Calculated properties

Crystal & System & Functional & Remark & Result \\
\hline
Ti on W's site beside a vacancy of S in free-standing monolayer 2H-WS2 & - & rev-vdW-DF2 & a lower bound, as the guest's own compounds aren't counted; not checked against measurements & W-rich formation energy for charge state q = 0, with titanium supplied from its hcp metal 1.23 eV; S-rich formation energy for charge state q = 0, with titanium supplied from its hcp metal -0.01 eV \\
a-Si3N4 surface bearing 4.3 NH2 groups and 4.3 NH groups per nm² & methoxo(methyl)bis(methylcyclopentadienyl)hafnium adsorbed on a full inhibitor layer of acetylacetone (enol) (bound by Hacac + NH2* → C5H7O2* + NH3; 3.4 per nm²), lateral cell area: 1.16 nm² & HSE06-D3(BJ)//r²SCAN+rVV10 & not checked against measurements; one patch of a glass that a learned potential made; the slab has a lower form & energy change on adsorption of the intact molecule (negative if bound) -0.83 eV \\
dicobalt hexacarbonyl tert-butylacetylene adsorbed on α-cristobalite SiO2(101) with 2.4 OSiMe3 and 2.4 OH per nm² & molecular adsorption, coverage 0.61 nm⁻² & r²SCAN+rVV10 & one of several forms of this termination & Q_Bader(adsorbate), net -0.02 e; E_vac(after adsorption) − E_vac(before adsorption) -0.01 eV \\
ilmenite CdTiO3 & at equilibrium lattice parameters & DFT-LDA & not checked against measurements; the ilmenite-type cell's phonons weren't tested & total energy with respect to the perovskite phase -114.8 meV per formula unit \\
amorphous Ta2O5 with 4.7 OH per nm² & reaction O-H* + HfCp2Cl2 → O-Hf(C5H5)2Cl* + HCl (HfCp2Cl2 = dichlorobis(cyclopentadienyl)hafnium), 1.27 nm² cell & r²SCAN+rVV10 & this method missed its lab check on barriers; one patch of a glass that a learned potential made; the slab has a lower form & activation barrier relative to the adsorbed state 0.69 eV; transition-state energy relative to the separated reactants -0.78 eV \\
BPSG with an atomic ratio B:P:Si = 3:2:14 (modeled as Si28B6P4O75) & reaction B-O + H2 → B-H + H-O of one molecule with one B-O bond, one site chosen for a low-lying TS, bond length 1.35 Å, attacked B neighbors: 3 O, leaving O neighbors: 1 B + 1 Si, B–O–Si angle: 134° & rev-vdW-DF2 on r²SCAN+rVV10 geometries & barely checked against measurements; the glass is a bond-switching model; probably about 0.2 eV too low, to judge by coupled cluster on molecules; the highest of 2 saddles; the attacked bond doesn't fully break & transition-state energy relative to the gas-phase molecule and pristine glass 0.87 eV; activation energy relative to the molecule's lowest-energy state next to the bond 0.67 eV \\
clean (001)-oriented slab of monoclinic HfO2 & etch step *OH + *OH → *O + H2O(g) (H2O forming from OH and a neighbouring OH; once the site has reacted with 2 HBr), lateral cell area of 1.06 nm² & ωB97M-V//r²SCAN+rVV10 & not checked against measurements; the initial surface may have a lower form; the product is barely a minimum; the surface is metastable, as it has a lower form & reverse barrier from the adsorbed products 0.02 eV \\
the reaction NH2N* → NHN* + H* on Rh(211) & - & harmonic transition-state theory on r²SCAN+rVV10//rev-vdW-DF2 & the same calculation in rev-vdW-DF2 missed its lab check on barriers; the slab's lower magnetic state isn't used & log10 of the forward rate constant in s⁻¹ at 200 °C 8.2; log10 of the forward rate constant in s⁻¹ at 300 °C 8.9; log10 of the forward rate constant in s⁻¹ at 400 °C 9.5; common logarithm of the rate constant of the back reaction in s⁻¹ per site, at 300 °C and unit coverages 2.2 \\